DFT results

Formula	Symmetry	System	Method	Remark	Defect formation energy [eV]
Mo8Ru	I4/mmm	neutral Ru-on-Mo antisite (next to 8 Mo), 27-atom supercell, Ru-rich conditions	r2SCAN+SOC	-	0.7
Sn2GeSe3	P3m1	neutral vacancy on the Ge sublattice, 24-atom cell, μi = μi(pure element)	hybrid DFT (HSE06)	doubtful: it includes the strain energy of another functional's geometry	-0.2
Ba2ScTiO6	Fm-3m	neutral vacancy on the O sublattice, 30-atom cell, μi = μi(pure element)	MACE-MPA-0 (machine-learned potential)	-	0.0
Pb4SnS4Se	C2/m	neutral vacancy on the S sublattice (next to 6 Pb), 30-atom cell, μi = μi(pure element)	DFT (r2SCAN)	-	2.4
Ag2SnSb	P21/m	neutral Ag-on-Sn antisite, 32-atom cell, from the pure elements	PET-OMat-S (machine-learned potential)	-	0.3
Ta3Nb8	C2/m	neutral Nb vacancy (next to 7 Nb and 1 Ta), 33-atom cell, Ta-rich	hybrid DFT (HSE06)	doubtful: it includes the strain energy of another functional's geometry	3.1
CdHg2Te3	P3m1	neutral vacancy on the Cd sublattice (site 1 of 2), 36-atom cell, μi = μi(pure element)	DFT-PBEsol	doubtful	2.1
SrMg6In6	C2/m	neutral In-on-Mg antisite (site 2 of 2), 26-atom cell, μi = μi(pure element)	DFT-PBEsol	-	0.1
HfTi4N4	I4/m	neutral Ti self-interstitial, 36-atom cell, μi = μi(pure element)	WC	doubtful: it includes the strain energy of another functional's geometry	6.4
Fe2CoPt	I-4m2	neutral Co-on-Pt antisite, 36-atom cell, μi = μi(pure element)	N12	doubtful: it includes the strain energy of another functional's geometry	0.9
NiCo2Te4	I41/amd	neutral Ni-on-Co antisite, 28-atom cell, μi = μi(pure element)	DFT (r2SCAN)	-	-0.2
MoPt6Pd	P4/mmm	neutral vacancy on the Mo sublattice, 32-atom cell, μi = μi(pure element)	MS-PBEl	doubtful: it includes the strain energy of another functional's geometry	1.9
Sc6ZrS8	Fm-3m	neutral Zr-on-S antisite (5-fold site), 30-atom cell, from the pure elements	DFT-PBEsol	-	3.1
Sc3SnO	Pm-3m	neutral Sc vacancy, 35-atom cell, from the pure elements	DFT (LDA)	doubtful: it includes the strain energy of another functional's geometry	0.9
UO2	Fm-3m	neutral O vacancy, 24-atom cell, O-rich	DFT (r2SCAN)	-	6.3
CaSn2S4	Ama2	neutral vacancy on the S sublattice (2-fold site), 28-atom cell, μi = μi(pure element)	r2SCAN+SOC	-	0.7
Fe5Co6Ga	Immm	neutral Fe vacancy (site 1 of 3), 24-atom cell, from the pure elements	r2SCAN+rVV10	doubtful: it includes the strain energy of another functional's geometry	3.4
ScNbRuRh	F-43m	neutral Nb-on-Rh antisite, 32-atom cell, μi = μi(pure element)	PET-MAD-S 1.6 (machine-learned potential)	-	1.4
Hf3Cu4Si2	P-62m	neutral vacancy on the Si sublattice, 27-atom cell, μi = μi(pure element)	PET-MAD-S 1.6 (machine-learned potential)	-	2.9
TaW2Mo3	P4/mmm	neutral W-on-Ta antisite, 24-atom cell, μi = μi(pure element)	DFT-PBEsol	-	0.5
Bi5SbSe3Te6	-	neutral Se-on-Te antisite (site 4 of 6) in a sheet, 30-atom cell, μi = μi(pure element)	hybrid DFT (HSE06)	-	-0.1
InGaB2As4	P1	neutral Ga-on-In antisite, 32-atom cell, from the pure elements	DFT (r2SCAN)	-	-0.6
Y6Si2SbTe3	P-1	neutral Sb-on-Te antisite (site 1 of 2), 36-atom cell, μi = μi(pure element)	hybrid DFT (HSE06)	doubtful: it includes the strain energy of another functional's geometry	0.6
BaTi4O6	P4/mmm	neutral vacancy on the Ti sublattice (5-fold site), 33-atom cell, μi = μi(pure element)	DFT-PBEsol	-	4.1